Calculated properties

Crystal & Symmetry & Case & Theory & Stable dopant charge state q (the only one) [e] \\
\hline
Ge4Se3S & P-1, no. 2 & Ca_Ge center, ordered alloy, Wyckoff 2i, site coordination 1 S + 2 Se, d_avg = 2.53 Å & HSE06 & 0.00 \\